Calculated properties

amorphous Al45Si30Y25 oxide by r2SCAN+rVV10 (remark: a learned potential made the glass) => harmonic specific heat at 100 K 0.224 J/(g K), harmonic specific heat at 150 K 0.358 J/(g K), harmonic specific heat at 200 K 0.469 J/(g K), harmonic specific heat at 250 K 0.559 J/(g K), harmonic specific heat at 300 K 0.630 J/(g K), harmonic specific heat at 400 K 0.731 J/(g K)
B22C10Co68 amorphous alloy by r2SCAN (remark: a learned potential made the glass; this method failed its lab check) => lattice thermal conductivity at 300 K 0.89 W m⁻¹ K⁻¹
a-In0.66Sn0.24W0.1O1.77 by r2SCAN+rVV10 (remark: a learned potential made the glass) => ρ 6.735 g/cc, E 95.694 GPa, ⟨CN_cation⟩ 5.633, average bond length d_avg 2.107 Å, formation energy -1.833 eV atom⁻¹
a-In0.49Ga0.19Sn0.18Zn0.14O1.52 by r2SCAN+rVV10 (remark: a learned potential made the glass; this method failed its lab check; its conductivities tend to be low) => thermal conductivity at 600 K from Allen-Feldman theory 0.910 W m⁻¹ K⁻¹
a-Hf0.73Y0.27O1.865 by r2SCAN+rVV10 (remark: a learned potential made the glass) => harmonic specific heat at 100 K 0.128 J/(g K), harmonic specific heat at 150 K 0.190 J/(g K), harmonic specific heat at 200 K 0.238 J/(g K), harmonic specific heat at 250 K 0.274 J/(g K), harmonic specific heat at 300 K 0.299 J/(g K), harmonic specific heat at 400 K 0.331 J/(g K)
a-Si0.53Y0.24Zr0.23OxNy (N/(N+O) = 0.3) by r2SCAN+rVV10 (remark: a learned potential made the glass; this method failed its lab check; its conductivities tend to be low) => thermal conductivity at 600 K from Allen-Feldman theory 0.964 W m⁻¹ K⁻¹
a-As39S61 by r2SCAN+rVV10 (remark: a learned potential made the glass; its conductivities tend to be high) => Cahill-Watson-Pohl minimum thermal conductivity at T = 300 K 0.32 W m⁻¹ K⁻¹, Cahill–Pohl κ_min(T → ∞) 0.32 W m⁻¹ K⁻¹, longitudinal sound velocity 2.52 km s⁻¹, transverse acoustic velocity 1.31 km s⁻¹
amorphous Si31Ge20Te49 by r2SCAN+rVV10 (remark: a learned potential made the glass; its conductivities tend to be high) => Cahill-Watson-Pohl minimum thermal conductivity at T = 300 K 0.33 W m⁻¹ K⁻¹, Cahill–Pohl κ_min(T → ∞) 0.33 W m⁻¹ K⁻¹, longitudinal sound velocity 2.81 km s⁻¹, transverse acoustic velocity 1.57 km s⁻¹
a-Si0.75La0.11Ba0.08K0.06O1.775 by r2SCAN+rVV10 (remark: a learned potential made the glass) => ⟨Z*⟩ of Ba 2.61 e, ⟨Z*⟩ of K 1.21 e, ⟨Z*⟩ of La 3.76 e, ⟨Z*⟩ of O -1.74 e, ⟨Z*⟩ of Si 3.20 e
a-Ge15Se10Te75 by r2SCAN with HSE06's shift (remark: a learned potential made the glass) => n (λ = 1550 nm) 4.386
a-Ga0.78Sn0.22O1.61 by r2SCAN+rVV10 (remark: a learned potential made the glass; this method failed its lab check; its conductivities tend to be low) => AF thermal conductivity at 300 K 0.865 W m⁻¹ K⁻¹, thermal diffusivity κ/(ρc) at 300 K 0.339 mm²/s
a-Ti0.61Ta0.28Nb0.06Ba0.05O2.12 by r2SCAN+rVV10 (remark: a learned potential made the glass) => ρ 5.307 g/cc, E 101.459 GPa, ⟨CN_cation⟩ 5.900, average bond length d_avg 2.032 Å, formation energy -3.193 eV atom⁻¹
a-Sb6Se94 by r2SCAN+rVV10 (remark: a learned potential made the glass) => ρ 4.38 g/cc
a-Ge37Se27Te36 by r2SCAN with HSE06's shift (remark: a learned potential made the glass; this method failed a lab check: Tauc gap, between like materials) => calculated band gap energy by the Tauc method 0.637 eV
amorphous Si3N4, Bi on Si's site, mean over sites by r2SCAN (remark: the same calculation in HSE06 failed its lab check in oxides; a learned potential made the glass) => (+/0) charge transition level above the VBM 0.13 eV, (0/-) charge transition level above the VBM 0.69 eV, (-/2-) charge transition level above the VBM 2.77 eV, (+/-) charge transition level above the VBM 0.41 eV
a-In0.1667Ga0.1667Zn0.0833O0.5833 by r2SCAN+rVV10 (remark: a learned potential made the glass) => harmonic specific heat at 500 K 0.494 J/(g K), harmonic specific heat at 600 K 0.509 J/(g K)